According to LAK on r2SCAN geometries, a Ga atom (bonded to 5 O; 3.63 Å from the defect) at interstitial H (charge +1; as a hydroxyl; nearest metals Ga at 2.3 Å, In at 2.5 Å, In at 2.8 Å, In at 3.1 Å and Zn at 3.2 Å) in amorphous InGaZnO4 (cooled at 3 K/ps) (remark: such values missed their lab check; a learned potential made the glass) has a quadrupole coupling C_Q of ⁷¹Ga of -12.4 MHz.